Computed values

Calculations on monoclinic C₆H₇N₃O₃ [P2₁/c] with DFT-r2SCAN yield a calculated smallest direct gap of 3.402 eV. With BLYP, we obtain for L10 TiRh a density of states within about 0.2 eV of the Fermi level of 1.414 states/eV per atom and a mean Fermi velocity of 3.197 10⁵ m/s. With r²SCAN+D3(BJ), we obtain for trigonal HfVTi₃S₁₀ [P3m1] a spin polarisation near the Fermi level of 54.64 % and a largest spin moment on one atom of 1.261 μB. With DFT-HSE06, we obtain for orthorhombic Co₆GaAl₅ [Cmmm] (ε_biax = +0.5% in the (001) plane) a calculated band gap of 0.00 eV. Calculations on trigonal NaCuCdS₂ [P3m1] (at 6 GPa) with DFT-HSE06 yield a volume of 18.3 Å³/atom. Calculations on ZnHgSSe [P3m1] with HSEsol yield a calculated band gap of 1.19 eV. Calculations on orthorhombic SrPdNiAl₅ [Imm2] with DFT-PBEsol yield a lowest optical phonon at the zone centre (negative if imaginary) of 91.63 cm⁻¹. Calculations on cubic NbRu₂In [Fm3̄m] with HSE12 (remark: doubtful) yield a calculated band gap of 0.43 eV.